Computed values

| Crystal | Space group | Case | Functional | Electron work function [eV] |
|---|---|---|---|---|
| rhombohedral ordered Hf0.5Zr0.5Cu3(11-20) | R-3, rhombohedral | film thickness 3.7 Å | HSE06 | 4.56 |
| IrPt | - | (001)-oriented film, t ≈ 8 Å, outermost Ir atoms replaced with Rh | HISS | 5.46 |
| Ta4W4Mo3 | C2/m | (100) surface, 14.3 Å film | r2SCAN | 3.83 |
| tetragonal YCo2BGe(100) | I4mm, tetragonal | film thickness 7.4 Å | PBEsol | 3.86 |
| UHg2 | P6/mmm | (11-20) surface, 10.1 Å film | r2SCAN | 4.06 |
| trigonal Ir7Rh2(11-20) | P-31m, trigonal | film thickness 9.4 Å | HSE06 | 5.24 |
| orthorhombic Mn6Co5Ni(001) | Immm, orthorhombic | film thickness 6.0 Å | r2SCAN | 4.39 |
| tetragonal Pb8Te(001) | I4/mmm, tetragonal | film thickness 7.5 Å | r2SCAN | 3.85 |
| iron monosilicide (FeSi) | - | (110)-oriented film, t ≈ 14 Å, outermost Fe atoms replaced with Ru | HISS | 5.05 |
| platinum disulfide (PtS2) | - | iron replacing platinum (Fe(Pt)) in a sheet, 25% Fe substitution | PBEsol+U | 5.68 |
| tetragonal SrMg3La2(110) | P4/mmm, tetragonal | film thickness 8.4 Å | r2SCAN | 3.14 |
| orthorhombic MgY3Pd2CuAl2(110) | Amm2, orthorhombic | film thickness 3.8 Å | r2SCAN | 2.82 |
| tetragonal Ti4FeZn(101) | P4/mmm, tetragonal | film thickness 11.3 Å | PBEsol | 3.31 |
| rhombohedral Sc2GeS(10-10) | R-3m, rhombohedral | film thickness 5.4 Å | r2SCAN | 3.98 |
| CaFeC | - | (100) film, about 12 Å thick (on the ordered crystal's own axes), with Y for the outermost Ca | HSE06 | 3.66 |
| K2IrBr6 | Fm-3m | (111) surface, 5.9 Å film | PBEsol | 5.83 |
| O3-type sodium titanium disulfide(11-20) | - | film thickness 3.5 Å | r2SCAN | 3.69 |
| SrCd2Ge2 | I4/mmm | (100) surface, 4.5 Å film | HSE06 | 3.24 |
| monoclinic Zr4NiS8(100) | C2/m, monoclinic | film thickness 8.4 Å | PBEsol | 4.08 |
| Sc2SbSe | Pmmn | (001) surface, 6.9 Å film | v2-sregTM | 4.49 |
| rhombohedral SrCaRhGa(11-20) | R3m, rhombohedral | film thickness 10.6 Å | HSE06 | 2.97 |
| rhombohedral Li3In2(10-11) | R-3m, rhombohedral | film thickness 11.7 Å | PBEsol | 3.37 |
| tetragonal Ti4CuGa5(110) | P4/m, tetragonal | film thickness 8.8 Å | HSE06 | 3.50 |
| tetragonal WPtAu(100) | P4/nmm, tetragonal | film thickness 5.5 Å | r2SCAN+SOC | 4.98 |